formula  case  functional  remark  result
underdense amorphous InGaZnO<sub>4</sub> of density 4.75 g/cm³  Zn atom (bonded to 4 O at 1.93 to 2.01 Å), defect-free quenched configuration #4  r2SCAN meta-GGA  such values missed their lab check; a learned potential made the glass  QCC C_Q for Zn-67 12.1 MHz; electric field gradient asymmetry parameter 0.54
t-zirconia  Zr-site Mg  r2SCAN meta-GGA  -  minimum Mg–O interatomic distance in charge state +2 2.03 Å; off-center displacement of Mg (charge state +2) 0.27 Å; minimum Mg–O interatomic distance in charge state 0 1.98 Å; off-center displacement of Mg (charge state 0) 0.31 Å
a-Al<sub>2</sub>O<sub>3</sub> with an OH site density of 7.2 sites/nm²  reaction O-H* + MoO2Cl2 → O-MoO2Cl* + HCl at a full inhibitor layer of iodoethane (bound by EtI + H* → C2H5* + HI; 4.5 per nm²), less one molecule per cell,, slab cell with a surface area of 1.11 nm²  r²SCAN+rVV10  one patch of a glass that a learned potential made; the slab has a lower form  Bader atomic charge of the O atom taking part in the reaction, at the transition state -1.48 e; Bader atomic charge of the H atom taking part in the reaction, at the transition state 0.50 e; Bader atomic charge of the Mo atom taking part in the reaction, at the transition state 2.58 e; Bader atomic charge of the Cl atom taking part in the reaction, at the transition state -0.61 e
Mo(NH<sub>3</sub>)F<sub>4</sub>* decomposition to Mo(NH<sub>2</sub>)F<sub>4</sub>* + H* over Mo/N-terminated β-Mo<sub>2</sub>N(001)  -  optB88-vdW//rev-vdW-DF2  the same calculation in rev-vdW-DF2 missed its lab check  barrier height from the adsorbed reactant to the transition state 1.10 eV